DFT results

compound, case, theory, remark, "lattice thermal conductivity κL (300 K, 1e17 defects/cm³) [W m⁻¹ K⁻¹]", 300 K lattice thermal conductivity at a defect density of 1E18 cm-3 [W m⁻¹ K⁻¹], κL at room temperature with 1 × 10¹⁹ defects/cm³ [W m⁻¹ K⁻¹], lattice thermal conductivity at room temperature for a defect concentration of 1 × 10²⁰ cm⁻³ [W m⁻¹ K⁻¹], "lattice thermal conductivity κL (300 K, 1e21 defects/cm³) [W m⁻¹ K⁻¹]"
corundum-type gallia, "H incorporated on the O sublattice (H_O), q = +1, without phonon-carrier scattering, orientational average", PBEsol (partly with r2SCAN force constants) + T-matrix and Boltzmann transport, the same calculation in r2SCAN missed its lab check on dopants that give free carriers; the defect's scattering is probably a little low, 15.3, 15.2, 15.1, 14.3, 10.2